Relaxed structures from a DFT study of the gas-phase abstraction Mo((CH3)3CN)2Cl2 + SiH3 → Mo((CH3)3CN)2Cl + SiH3Cl

They can include metastable forms and fragments. Learned potentials proposed many of the starting structures.

The products' complex (8 C, 2 Cl, 21 H, 1 Mo, 2 N and 1 Si atoms, doublet), relaxed in ωB97X-D3(BJ):
35
pbc="F F F"
Mo 0.383 -1.243 -0.185
C -1.179 1.336 2.117
H -2.089 0.729 1.992
H -1.349 2.063 2.927
H -1.003 1.889 1.182
C 0.022 0.437 2.437
C -0.22 -0.341 3.739
H -0.356 0.352 4.585
H -1.122 -0.965 3.651
H 0.636 -0.998 3.956
C 1.309 1.268 2.537
H 1.23 2.005 3.353
H 2.172 0.615 2.733
H 1.49 1.805 1.594
N 0.201 -0.521 1.369
C -0.032 0.738 -3.707
H -0.64 -0.107 -4.066
H -0.256 1.62 -4.33
H 1.03 0.477 -3.835
C -0.335 1.025 -2.23
C -1.823 1.347 -2.036
H -2.103 2.243 -2.613
H -2.444 0.504 -2.377
H -2.041 1.528 -0.973
C 0.541 2.177 -1.718
H 0.345 3.096 -2.293
H 0.331 2.375 -0.656
H 1.606 1.92 -1.816
N -0.019 -0.159 -1.462
Cl -0.695 -3.606 -0.394
Cl 2.444 -2.373 -0.493
Si 0.815 -5.058 -0.701
H -0.007 -6.288 -0.791
H 1.479 -4.788 -1.984
H 1.679 -5.102 0.487
